| Compound | Case | Method | Remark | ⁶⁹Ga principal hyperfine coupling constant (smallest in magnitude) [MHz] | Intermediate-magnitude principal value of the ⁶⁹Ga hyperfine tensor [MHz] | ⁶⁹Ga A-tensor eigenvalue of largest magnitude [MHz] |
|---|---|---|---|---|---|---|
| monoclinic gallium oxide | defect pair of Sn on the Ga site and C on the O site, charge 0, spin 1/2, on the Ga site with 6 O at a mean 2.00 Å and the O site with 3 Ga at a mean 1.87 Å, about Cs symmetry, nucleus: Ga with 6 O at 1.95 to 2.11 Å, 3.36 Å from the atom with the most spin | HSE | this charge is never the stable one; the isotropic part lacks core polarization | -7.39 | -8.43 | -8.43 |
| gallium nitride | Au on the Ga site, charge 0, spin 1, about Cs symmetry, nucleus: Ga with 4 N at 1.94 to 1.95 Å, 3.23 Å from the atom with the most spin | HSE | the ground state is unsure; the isotropic part lacks core polarization | -22.8 | -25.8 | -26.2 |
| gallium phosphide | defect pair of interstitial H and Cd on the Ga site, charge -1, spin 1/2, about C3v symmetry, nucleus: Ga with 4 P at 2.33 to 2.37 Å, 7.75 Å from the atom with the most spin, mean of 3 alike | HSE | this charge is never the stable one; the isotropic part lacks core polarization | 43.0 | 44.0 | 48.6 |